DFT results

Compound	System	Method	Remark	Result
a-HfO2 (6.7 OH/nm²)	HfCl4 adsorbed on a full inhibitor layer of methanethiol (bound by MeSH + OH* → CH3S* + H2O; 3.3 per nm²), less one molecule per cell,, lateral cell area: 1.19 nm²	ωB97M-V//r2SCAN+rVV10	not checked against measurements; one patch of a glass that a learned potential made	adsorption energy for molecular (undissociated) adsorption, negative if favourable -1.78 eV
Cl-terminated α-cristobalite SiO2(101) (4.9 Cl/nm²)	reaction MoOCl4 → MoOCl4* (with its Mo=O added across a bond of the surface's Si, which opens), 1.63 nm² supercell, gas pressure 10 Pa	transition-state theory on ωB97M-V//r2SCAN+rVV10	r2SCAN+rVV10 missed its lab check on sticking probabilities; with estimated vibrations	log k (base 10, k in s⁻¹) for the surface reaction from the adsorbed state at 250 °C -13.2
TiN (100), bare	tricarbonyl(trimethylenemethane)ruthenium adsorbed on a full inhibitor layer of diethyl sulfide (bound by Et2S → C2H5S* + C2H5*; 2.2 per nm²), lateral cell area: 1.78 nm²	r2SCAN+rVV10	-	shortest adsorbate–surface O–Ti distance (O of the adsorbate, Ti of the surface) 2.27 angstrom; precursor Ru height relative to the top of the undisturbed layer (highest heavy atom) 0.9 angstrom; net molecular charge in the adsorbed state (Bader partitioning) -0.05 e
Cu (111), bare	reaction [C8H17O3P]H* + Ru(EtCp)2 → [C8H17O3P]Ru(EtCp)* + EtCpH (Ru(EtCp)2 = bis(ethylcyclopentadienyl)ruthenium) at a full inhibitor layer of octylphosphonic acid (bound by OctPO3H2 → PC8H18O3* + ½ H2; 5.4 per nm²), less one molecule per cell,, lateral cell area: 1.48 nm²	rev-vdW-DF2//r2SCAN+rVV10	not checked against measurements; from a constrained structure, not a true saddle; the reference layer relaxed to a lower form	ΔETS (vs. separated reactants) 7.26 eV; ΔE‡ (from the adsorbed state) 7.69 eV